Calculated properties

rhombohedral Ni3Ga3Al in R3m, (01-15) surface plane
functional: r2SCAN
remark: on the first side of (01−15), nearest to Ni
r2SCAN activation energy for H2 dissociation from the gas phase: 0.05 eV

tetragonal VCoSn4 in P4/nbm, (110) surface plane
functional: r2SCAN
remark: on the second side of (110), nearest to V
r2SCAN activation energy for H2 dissociation from the gas phase: 0.04 eV

Th2Ge2SiTe in Ama2, (010) surface
functional: r2SCAN
remark: on (010), next to Te and Th
r2SCAN activation energy for H2 dissociation from the gas phase: 2.07 eV
r2SCAN transition-state energy for H2 dissociation: 2.07 eV

orthorhombic YNiSi3 in Cmmm, (131) surface plane
functional: r2SCAN
remark: on (131), with the saddle 0.29 eV below the gas
r2SCAN activation energy for H2 dissociation from the gas phase: 0 eV

orthorhombic PbLu2S4 in Pnma, (001) surface plane
functional: r2SCAN
remark: on (001), next to Lu and S
r2SCAN activation energy for H2 dissociation from the gas phase: 1.34 eV
Ea(H2* dissociation, r2SCAN): 1.51 eV
r2SCAN transition-state energy for H2 dissociation: 1.34 eV

Mg3Ni2 in P42/mnm, (101) surface
functional: r2SCAN
remark: on (101), nearest to Ni
r2SCAN activation energy for H2 dissociation from the gas phase: 0.12 eV
r2SCAN transition-state energy for H2 dissociation: 0.12 eV

orthorhombic Pr5InAs4 in Cmcm, (010) surface plane
functional: r2SCAN
remark: on the Pr side of (010), next to In and Pr
r2SCAN activation energy for H2 dissociation from the gas phase: 0.07 eV
Ea(H2* dissociation, r2SCAN): 0.17 eV
r2SCAN transition-state energy for H2 dissociation: 0.07 eV

monoclinic Ba4WO7 in P21, (001) surface plane
functional: r2SCAN
remark: on (001), with the saddle 0.08 eV below the gas
r2SCAN activation energy for H2 dissociation from the gas phase: 0 eV

monoclinic CaLa2ZrO6 in P21/c, (010) surface plane
functional: r2SCAN
remark: on (010), nearest to O
r2SCAN activation energy for H2 dissociation from the gas phase: 0.06 eV
Ea(H2* dissociation, r2SCAN): 0.20 eV
r2SCAN transition-state energy for H2 dissociation: 0.06 eV

rhombohedral YB in R-3m, (0001) surface plane
functional: r2SCAN
remark: on (0001), nearest to Y
r2SCAN activation energy for H2 dissociation from the gas phase: 0.11 eV
r2SCAN transition-state energy for H2 dissociation: 0.11 eV

monoclinic Rh2SnAs in P21, (10-1) surface plane
functional: r2SCAN
remark: on (10−1), next to Rh
r2SCAN activation energy for H2 dissociation from the gas phase: 0.14 eV
E_ads(dissociated H2, adjacent fragments, r2SCAN): 0.02 eV
r2SCAN transition-state energy for H2 dissociation: 0.14 eV

monoclinic Ba13In14OSe12 in Cm, (010) surface plane
functional: r2SCAN
remark: on the Ba2Se side of (010), next to Ba and O
r2SCAN activation energy for H2 dissociation from the gas phase: 0.09 eV
Ea(H2* dissociation, r2SCAN): 0.19 eV
r2SCAN transition-state energy for H2 dissociation: 0.09 eV
E_ads(dissociated H2, adjacent fragments, r2SCAN): -0.21 eV

orthorhombic ThCoGe2 in Immm, (105) surface plane
functional: r2SCAN
remark: on (105), nearest to Co
r2SCAN activation energy for H2 dissociation from the gas phase: 0.08 eV

monoclinic Ag3CrF6 in P21/c, (011) surface plane
functional: r2SCAN
remark: on (011), next to Ag and F
r2SCAN activation energy for H2 dissociation from the gas phase: 0.05 eV
Ea(H2* dissociation, r2SCAN): 0.47 eV
r2SCAN transition-state energy for H2 dissociation: 0.05 eV
E_ads(dissociated H2, adjacent fragments, r2SCAN): -0.06 eV

tetragonal SrRhGe3 in I4mm, (100) surface plane
functional: r2SCAN
remark: on (100), with the saddle 0.26 eV below the gas
r2SCAN activation energy for H2 dissociation from the gas phase: 0 eV

rhombohedral Ba2PI in R-3m, (10-14) surface plane
functional: r2SCAN
remark: on (10−14), next to Ba and P
r2SCAN activation energy for H2 dissociation from the gas phase: 0.34 eV
Ea(H2* dissociation, r2SCAN): 0.42 eV
r2SCAN transition-state energy for H2 dissociation: 0.34 eV
E_ads(dissociated H2, adjacent fragments, r2SCAN): 0.33 eV

MgPd2Zn2 in P-3m1, (01-11) surface
functional: r2SCAN
remark: on (01−11), next to Pd
r2SCAN activation energy for H2 dissociation from the gas phase: 0.46 eV
r2SCAN transition-state energy for H2 dissociation: 0.46 eV